| Formula | Space group | Method | Result |
|---|---|---|---|
| ordered In0.25Ga0.75Te0.25Se0.5S0.25 | Pm | r2SCAN+D3(BJ) | directional harmonic mean hole mass ⟨1/mh*⟩⁻¹ 0.312 mₑ; isotropic shear modulus μ (Hill approximation) 15.15 GPa; VRH-averaged elastic modulus E 38.68 GPa; mixing energy relative to In4TeSe2S and Ga4TeSe2S in the Pm structure 29.75 meV per atom; Hill-averaged Poisson ratio 0.276 |
| Y3AlInN5 | Imm2 | r²SCAN | directional harmonic mean hole mass ⟨1/mh*⟩⁻¹ 0.524 mₑ; frequency of the highest optical mode at Γ in the computed cell 650.8 cm^-1 |